First-principles data

Calculations on the Cu2InAlSeS3(10-1) surface (P1) (outermost layer Cu, subsurface Se and, on the other side, outermost layer S, subsurface Al) with r2SCAN meta-GGA yield a mean specific surface energy of 0.52 J/m^2 and a mean direction-averaged surface stress (tensile positive) of 0.1 N/m.
With r2SCAN with HSE06 band edges, we obtain for Pr_Ga in monoclinic gallium sesquioxide (4i, frac. coords. 0.34 0 0.19, growth conditions minimizing the defect's E_form) a ΔEf(q = 0) with the Fermi energy at the VBM of 2.36 eV.
Calculations on the (001) surface of NiSeO3 (nickel(II) selenite) (Pnma) (outermost layer O, subsurface 2 O, from the bulk band edges) with HSE06 hybrid DFT yield an ionization potential of 7.13 eV.
With r2SCAN with HSE06 band edges, we obtain for interstitial Ni in 3C-SiC (F-43m) (remark: further charges may be stable) a (2+/+) double donor level above the valence band of 0.18 eV, a (2+/+) double donor level below the conduction band of 2.05 eV, a (+/0) donor level above the valence band of 0.69 eV and a (+/0) donor level below the conduction band of 1.54 eV.
Calculations on Ag3PS4 (Pmn21) with r2SCAN with HSE06 band edges yield an n-type doping limit below the CBM of 0.97 eV.
With r2SCAN meta-GGA, we obtain for the (0001) surface of SmRu2 (P63/mmc) (ending in Ru over Sm and, on the other side, ending in Sm over 3 Ru) a mean specific surface energy of 1.75 J/m^2 and a mean direction-averaged surface stress (tensile positive) of 2.0 N/m.
With r2SCAN meta-GGA, we obtain for the Y6PtSe5(131) surface (C2/m) (outermost layer Y6PtSe5, subsurface Y6PtSe5) a WF of 2.88 eV.
Calculations on the (100) surface of InO (indium(II) oxide) (I4/mmm) (outermost layer InO, subsurface InO) with r2SCAN meta-GGA yield a change in distance of the outermost In atoms from the slab midplane on relaxation of -0.10 angstrom and a change in distance of the outermost O atoms from the slab midplane on relaxation of 0.00 angstrom.
Calculations on the PrNi2Ge2(001) surface (I4/mmm) (outermost layer half a layer of Pr, subsurface Ge) with r2SCAN meta-GGA yield a scalar surface stress ½ Tr f (positive if tensile) of 1.2 N/m.
Calculations on the (210) surface of SrCaTi2O6 (Pmc21) (ending in O over O, O and SrCaTi2) with r2SCAN meta-GGA yield a scalar surface stress ½ Tr f (positive if tensile) of 0.9 N/m.
With HSE06 hybrid DFT, we obtain for the C24H18CuN2O8(100) surface (P-1) (outermost layer H (out of C2H2), subsurface O, C, 2 H (out of CH2), half a layer of C, C (out of CH2), O, C2H (out of C2H2) and C2O, from the bulk band edges) an E_vac − E_CBM of 3.83 eV.
With r2SCAN with HSE06 band edges, we obtain for S_In in YIn3S6 (P21/m) (Wyckoff site 2e at 0.6, 0.25, 0.17, growth conditions giving the lowest defect formation energy) a defect formation energy with EF halfway between the VBM and CBM of 1.18 eV.
Calculations on V_O in Zn2OS (I-42d) with r2SCAN with HSE06 band edges (remark: further charges may be stable) yield a (2+/0) transition level above the valence band of 1.38 eV and a (2+/0) transition level below the conduction band of 1.18 eV.
With r2SCAN meta-GGA, we obtain for the (111) surface of Mg3ZnO4 (P4/mmm) (ending in MgO over MgO and MgO, from the bulk band edges) an ionization potential of 4.65 eV.
With HSE06 hybrid DFT, we obtain for Cl_O in Rb2(OH)Br (P21/m) a (+/0) donor level above the valence band of 3.60 eV, a (+/0) donor level below the conduction band of 1.45 eV, a (0/-) acceptor level above the valence band of 3.63 eV and a (0/-) acceptor level below the conduction band of 1.42 eV.
With HSE06 hybrid DFT, we obtain for Sr_Ag in tetragonal AISe (remark: further charges may be stable) a (+/0) donor level above the valence band of 0.92 eV and a (+/0) donor level below the conduction band of 0.01 eV.
Calculations on a self-trapped electron in MgHg3Se4 (P-43m) with r2SCAN+rVV10 (remark: no self-trapped carrier was found) yield a trapping energy E_trap of 0.00 eV.
With r2SCAN with HSE06 band edges, we obtain for Li_i in KPO3 (potassium metaphosphate) (P21/c) (growth conditions most conducive to defect formation) (remark: further charges may be stable) a defect formation energy with EF halfway between the VBM and CBM of 0.39 eV.
Calculations on the ZnTa2N4(111) surface (Fd-3m) (outermost layer half a layer of Ta, subsurface Zn, from the bulk band edges) with r2SCAN meta-GGA yield an ionization potential of 3.45 eV.
Calculations on O_i in NaLi3SiO4 (I41/a) with r2SCAN with HSE06 band edges yield a (+/0) donor level above the valence band of 0.97 eV, a (+/0) donor level below the conduction band of 5.50 eV, a (0/-) acceptor level above the valence band of 3.03 eV, a (0/-) acceptor level below the conduction band of 3.44 eV, a (-/2-) double acceptor level above the valence band of 4.21 eV and a (-/2-) double acceptor level below the conduction band of 2.27 eV.
Calculations on V_Se in Zn2TeSe (R3m) with r2SCAN+rVV10 with HSE06 band edges yield a (2+/0) transition level above the valence band of 0.59 eV and a (2+/0) transition level below the conduction band of 0.96 eV.
Calculations on the (0001) surface of Hf5NiSn3 (P63/mcm) (ending in Hf3Sn3 over Hf2Ni) with r2SCAN meta-GGA yield a WF of 4.33 eV.
Calculations on the N_Ge–C_Ge complex in Ge (germanium) with HSE06 hybrid DFT yield a (0/-) acceptor level above the valence band of 0.36 eV, a (0/-) acceptor level below the conduction band of 0.39 eV, a (-/2-) double acceptor level above the valence band of 0.54 eV, a (-/2-) double acceptor level below the conduction band of 0.20 eV, a (2-/3-) triple acceptor level above the valence band of 0.57 eV and a (2-/3-) triple acceptor level below the conduction band of 0.18 eV.
Calculations on Al_Zn in CdZn4Se4S (Imm2) (4d site at (0, 0.4, 0.02)) with r2SCAN with HSE06 band edges yield a (+/0) donor level above the valence band of 2.28 eV and a (+/0) donor level below the conduction band of 0.02 eV.
With r2SCAN meta-GGA, we obtain for the AgSiTeO6(001) surface (C2/c) (outermost layer half a layer of Ag, subsurface 3 O) a change in distance of the outermost Ag atoms from the slab midplane on relaxation of -0.28 angstrom.
With r2SCAN+rVV10, we obtain for the La3GaO(110) surface (Pm-3m) (outermost layer half a layer of La, subsurface LaGaO) a WF of 2.55 eV.
With r2SCAN meta-GGA, we obtain for the (001) surface of Ti4CN (P21/c) (ending in 2 Ti over CN) a scalar surface stress ½ Tr f (positive if tensile) of 1.7 N/m.
Calculations on the dysprosium ferrite orthoferrite(001) surface (outermost layer O, subsurface 2 O and Dy) with r2SCAN+U yield a change in distance of the outermost O atoms from the slab midplane on relaxation of -1.35 angstrom.
Calculations on a randomly mixed alloy of ZnVCrO4 (I41/a) with r2SCAN+U yield a ΔH_mix of 5.3 meV/atom, an alloy interaction parameter of 0.074 eV per shared site, a net magnetic spin moment μ_spin of 0.00 μ_B/atom, a density ρ of 5.26 g/cm^3 and an excess volume over the linear Vegard interpolation between end members of 0.1 %.
Calculations on neutral V_O in monoclinic BIT (2a site (0.08, 0.01, 0.32), O-rich conditions) with r2SCAN meta-GGA yield a defect formation energy without geometry optimisation of 4.28 eV and a variation of the total magnetic moment of 0.0 μB.
Calculations on a self-trapped hole (STH) in LaMg3Bi3 (R-3) with r2SCAN+rVV10 (remark: no self-trapped carrier was found) yield a trapping energy E_trap of 0.00 eV.
With r2SCAN with HSE06 band edges, we obtain for V_Ba in BaCuSeF (P4/nmm) (growth conditions most conducive to defect formation) (remark: further charges may be stable) a defect formation energy with EF halfway between the VBM and CBM of -0.28 eV.